First-principles data

With r²SCAN, we obtain for Ca<sub>2</sub>LaNbO<sub>6</sub> (I4/m) a theoretical density of 4.676 g/cc, a mean distance to the closest neighbouring atom of 2.121 angstrom, an a-axis lattice constant of 5.837 angstrom, a cell length c of 8.504 angstrom and a mean Ca–neighbor distance (8 nearest neighbors) of 2.720 angstrom.

Calculations on IrRhZnGa (F-43m) with r2SCAN+SOC yield an E<sub>f</sub> of -0.53 eV atom⁻¹.

With WC, we obtain for cubic calcium fluoride (-1.5% uniaxial deformation along [110]) an E(ε) − E(0) of 1.276 meV/atom and a σ (uniaxial, tension positive) of -1.498 GPa.

With SevenNet-0 (machine-learned potential), we obtain for Mg<sub>2</sub>CdSe<sub>3</sub> (Cc) an E<sub>f</sub> of -1.05 eV atom⁻¹.

With rVV10, we obtain for GaBr<sub>2</sub>I (C2/m) an atomic volume of 36.7 A^3/atom.

Calculations on Pb<sub>2</sub>Zn<sub>2</sub>BiSbF<sub>2</sub> (P4mm) with PET-MAD-S 1.6 (machine-learned potential) yield an E<sub>f</sub> of -0.92 eV atom⁻¹.

Calculations on Mn<sub>2</sub>Co<sub>4</sub>In<sub>5</sub>Ga (I4/mmm) with SevenNet-l3i5 (machine-learned potential) yield an atomic volume of 15.6 A^3/atom.

Calculations on Ga<sub>5</sub>PAs<sub>2</sub>Sb<sub>2</sub> (Imm2) with PBEsol yield a bulk modulus K of 63 GPa.

With LDA, we obtain for K<sub>2</sub>ScInO<sub>4</sub> (P2/m) (remark: doubtful) a reciprocal of the direction-averaged inverse hole effective mass of 1.179 m₀.

With HSE06, we obtain for CuBiHfS<sub>4</sub> (Imma) an E<sub>f</sub> of -0.94 eV atom⁻¹.

With PBEsol, we obtain for ordered Ta<sub>0.5</sub>Nb<sub>0.5</sub>Mo<sub>3</sub> (Amm2) an intrinsic resistivity at 300 K of 4.8 μΩ·cm.

With PBEsol, we obtain for Sn<sub>2</sub>HgO<sub>2</sub>Cl<sub>2</sub> (C2/m) an atomic volume of 21.3 A^3/atom.

With LDA, we obtain for HgGa<sub>2</sub>Se<sub>4</sub> (mercury gallium selenide) (P-42m) a computed E<sub>g</sub> of 0.70 eV. In the lab, HgGa2Se4 (I-4) shows a band gap of 1.95 eV (single crystal, photoelectric measurements).

Calculations on MgLa<sub>3</sub>Y<sub>2</sub> (P4/mmm) with mBEEF yield an E<sub>f</sub> of 0.00 eV atom⁻¹.

Calculations on CuZn<sub>2</sub>GaTe<sub>4</sub> (I-42m) (under biaxial strain of -1.6% in the (100) plane) with PBEsol yield an atomic volume of 26.9 A^3/atom.

Calculations on Li2MgBr4 (Cmmm) (+2.25% shear strain between [100] and [001]) with PBEsol yield a lowest zone-center optical phonon frequency (negative if imaginary) of 68.94 1/cm.

With HSE06, we obtain for Fe<sub>2</sub>InB<sub>2</sub> (Cmmm) (at the lattice parameters of Fe<sub>2</sub>AlB<sub>2</sub>) a total magnetic moment per atom of 0.66 μB per atom.

Calculations on PdPtH<sub>6</sub> (R-3) with PBEsol yield an atomic volume of 8.1 A^3/atom.

Calculations on Sn3GeO8 (R-3) with r²SCAN yield a maximum zone-centre vibrational frequency of the computational cell of 691.3 1/cm and a ΔH<sub>mix</sub> relative to SnO<sub>2</sub> (Pa-3) and GeO<sub>2</sub> (Pa-3) of 4.001 meV/atom.

With DD-RSH-CAM, we obtain for KAgAl<sub>2</sub>S<sub>4</sub> (I-42m) a computed E<sub>g</sub> of 3.64 eV.

Calculations on Fe<sub>3</sub>Si (triiron silicide) (Fm-3m) (-0.8% uniaxial deformation along [001]) with MVS yield an electronic density of states near the Fermi level (within about 0.2 eV) of 0.747 states/eV per atom, an avg. Fermi velocity v<sub>F</sub> of 3.974 10⁵ m/s, a spin polarization P close to the Fermi level of -53.36 % and a largest on-site spin moment of 2.717 μ_B. In the lab, unstrained Fe3Si (DO3, Fm-3m) shows an ordered moment of 2.3 μB (for Fe, B site, neutron diffraction).

With r²SCAN, we obtain for AcScTeO6 (P312) (+1% uniaxial strain along [0001]) a lowest zone-center optical phonon frequency (negative if imaginary) of 97.53 1/cm.

With PBEsol, we obtain for Mg<sub>4</sub>ZnS<sub>4</sub>Te (I-4) an E<sub>f</sub> of -1.15 eV atom⁻¹.

With PET-OMat-S+D3(BJ) (machine-learned potential), we obtain for NaBO<sub>2</sub> (sodium metaborate) (Cmc2<sub>1</sub>) (-3% uniaxial deformation along [010]) (remark: doubtful: it relaxed to a cell whose proportions differ from the given one's by over 8%) a lowest zone-center optical phonon frequency (negative if imaginary) of 11.54 1/cm.